{"formula": "La2FeAlO6", "sg": "P4/mmm", "xc": "WC", "remark": "doubtful", "magnetic moment [μB per atom]": 0.25}
{"formula": "cubic Fe-Ru-Pb compound Fe2RuPb", "sg": "No. 225", "case": "lattice fixed to that of Fe2RuGa", "xc": "DFT (PBEsol)", "magnetic moment [μB per atom]": 1.09}